DFT results

La3IrPt2 [C2/m] was studied in r2SCAN, where its ε_2^inter(3 eV) equals 12 and its ε_2^inter(5 eV) equals 9.6.

Within r2SCAN, RhIrZn6 [Pmm2] is found to have a spectral extent of optical hyperbolicity of 0.00 eV and an interband ε_2 averaged over 800–2500 nm of 34.

Within r2SCAN, yttrium nickel silicide (YNi2Si2) [#139] is found to have a B_0 of 146 GPa.

NaNb2WO8 [P-1] was studied in r2SCAN+U shifted to the HSE06 gap, where its computed optical absorption onset relative to E_g equals 0.38 eV, its direct absorption onset at α = 10 μm⁻¹ equals 1.65 eV, its absorption coefficient at 589 nm from direct transitions equals 11 per μm and its limiting efficiency of a 0.5-micrometre-thick solar cell based on the direct absorption spectrum equals 20.3 %.

intermetallic ZnGa6Sn [#123] was studied in r2SCAN, where its intraband plasma frequency equals 10.55 eV, its square root of the mean-square Fermi velocity equals 14.3 ×10⁵ m/s, its figure of merit ρ_0λ equals 6.68 ×10⁻¹⁶ Ω m², its ω_p,min equals 10.23 eV, its largest principal plasma frequency equals 10.71 eV and its best-axis ρλ equals 6.45 ×10⁻¹⁶ Ω m².

intermetallic Ba4Ag [#43] was studied in r2SCAN, where its average Bader charge of Ba equals 0.43 e and its average Bader charge of Ag equals -1.73 e.

lanthanum cobalt antimonide (La3Co3Sb) [#11] was studied in r2SCAN, where its Sb 5s orbital occupancy per atom equals 1.5, its occupied Sb 5s band centre relative to E_F equals -9.05 eV, its Sb 5p orbital occupancy per atom equals 3.8 and its occupied Sb 5p band centre relative to E_F equals -2.29 eV.

Co10GeB3 [#225] was studied in r2SCAN, where its formation energy per atom equals -0.08 eV atom⁻¹.